DFT results

| formula | system | method | remark | result |
|---|---|---|---|---|
| aqueous cleavage of the Al-O bond of [Al(OH)3-OSi(OH)3]⁻ (a cluster model of a silicate of Al) by water | 3 further explicit waters, in pure water, hydrolysis | ωB97M-V/C-PCM//B3LYP-D4 | this method missed its lab check; includes the metal's uptake of water; the metal may hold too few waters; forms with a further bridge, which can be much lower, were left out | Gibbs energy of the transition state relative to the separated reactants (Al-O breaks, 25 °C) 49.7 kJ/mol |
| oxidation of the germanium model compound GeH2(GeH3)–GeH3 at its Ge–Ge bond with AcOOH in water | 3 further explicit waters, etchant at 1 mol/L, one-step oxidation | r2SCAN-D4/SMD//B3LYP-D4 | this method missed its lab check | Gibbs energy of the transition state relative to the separated reactants (2 Ge-O bonds form, Ge-Ge breaks, O-O breaks and H transfer, 25 °C) 87.1 kJ/mol |